Computed values

the gas-phase dissociative ionization e⁻ + GeH2(OMe) → GeH2⁺ (as loosely held pieces) + OCH3 + 2 e⁻ was studied in B2GP-PLYP-D3(BJ)//ωB97X-D3(BJ) (remark: not checked against measurements), where its thermochemical threshold energy at 0 K equals 11.45 eV.